Calculated properties

Cd2Zn3S4Se [#119] | PBE0+SOC | theoretical smallest direct gap 2.861 eV